Computed values

We ran rev-vdW-DF2 on Ru(Me-amd)(CO) adsorbed on Ru(10-15) precovered with 11.8 O per nm² (1.35 nm² cell, Me-amd: N,N'-dimethylacetamidinate) (remark: this method missed its lab check on clean surfaces; the search may have missed a lower arrangement of the layer) and found that its E<sub>form</sub> (ref. Ru(s), CH<sub>4</sub>(g), NH<sub>3</sub>(g), H<sub>2</sub>O(g), H<sub>2</sub>(g)) is 5.70 eV. When NH2N adsorbed on Rh(100) is calculated with r2SCAN+rVV10//rev-vdW-DF2 (remark: the same calculation in rev-vdW-DF2 missed its lab check), the formation energy relative to NH<sub>3</sub>(g) and H<sub>2</sub>(g) is 0.93 eV. When hydrogen interstitial close to the amorphous HfO<sub>2</sub>/amorphous In<sub>2</sub>O<sub>3</sub> interface (d = 2.1 Å into a-HfO<sub>2</sub> from interface 1, configuration 1 O at q = +1 and 2 Hf + 1 In at q = -1, E<sub>F</sub> − E<sub>V</sub>(a-In<sub>2</sub>O<sub>3</sub>) = 0, H<sub>2</sub>-molecule chemical potential) is calculated with HISS (remark: one site in one model; not converged with the cell's size; its depth differs with its charge; not checked against measurements), the E^f (q = -1) is 4.34 eV. We ran rev-vdW-DF2 on the SiFN(CH<sub>3</sub>)<sub>2</sub> adsorbate on the Co/Si-terminated CoSi<sub>2</sub>(110) facet (remark: this method missed its lab check; the surface itself rearranges) and found that its ΔE<sub>form</sub> against gas-phase CH<sub>4</sub>, NH<sub>3</sub>, SiH<sub>4</sub>, HF and H<sub>2</sub> is -0.74 eV.